Simulation summary

the second intermediate in the aqueous cleavage of the Ge-O bond of GeCl2(OH)-OGeH3 (a cluster model of GeO2) by H2O2 (keeping its O-O bond) (3 further explicit waters, etchant at 1 mol/L, associative path; at this point: adduct) was studied in B3LYP-D4/C-PCM, where its Ge–O(leaving group) distance equals 1.935 Å.